## LiMgMnH6 (I-4m2)
r2SCAN results
ρ: 2.19 g/cm³
E_compound − E_competing phases: 86 meV atom⁻¹
cohesive energy Ec: 2.43 eV/atom

## LaPtIn4 (Pmma)
r2SCAN results
ρ: 9.08 g/cm³
E_compound − E_competing phases: 111 meV atom⁻¹
cohesive energy Ec: 3.79 eV/atom
D(EF): 0.53 per eV per atom

## Mn2AsCl (P-3m1)
r2SCAN+U+rVV10 results
ρ: 4.31 g/cm³

## Na3CuTe2 (Ibam)
r2SCAN results
ρ: 3.46 g/cm³
cohesive energy Ec: 2.73 eV/atom

## CsNbSe3 (P6_3mc)
r2SCAN+rVV10 results
ρ: 5.07 g/cm³
E_compound − E_competing phases: 17 meV atom⁻¹
cohesive energy Ec: 4.29 eV/atom

## Mn2FeTaO6 (R-3)
r2SCAN results
ρ: 6.62 g/cm³
E_compound − E_competing phases: -4 meV atom⁻¹
cohesive energy Ec: 5.93 eV/atom

## Fe6SiP (P4/mmm)
PBE results
ρ: 7.58 g/cm³
E_compound − E_competing phases: 64 meV atom⁻¹
cohesive energy Ec: 4.96 eV/atom
D(EF): 0.64 per eV per atom

## SbS24I3 (R3m)
r2SCAN+D4 results
ρ: 2.67 g/cm³
E_compound − E_competing phases: 3 meV atom⁻¹